Within r2SCAN+U+rVV10, TiVO4(OH) (Cc) is found to have a volume of 12.2 Å³ per atom.
Within HSE, CdGa2P4H4 (I-4) is found to have a volume of 17.9 Å³ per atom.
Mo6Ni3GaN2 (P21) was studied in r²SCAN, where its volume equals 12.3 Å³ per atom.
Within r²SCAN, Ho5Ir4Si10 (P4/mbm) is found to have a volume of 17.6 Å³ per atom.
Within HSE06+D3, BiHgF8 (P-1) is found to have a volume of 16.0 Å³ per atom.
Within r²SCAN, CaZn3Al2 (P6/mmm) is found to have a volume of 17.8 Å³ per atom.
aluminum sulfide (Al2S3) (Cc) was studied in r²SCAN, where its volume equals 21.9 Å³ per atom.
Within r²SCAN, LaAg3O6 (P21/m) is found to have a volume of 13.7 Å³ per atom.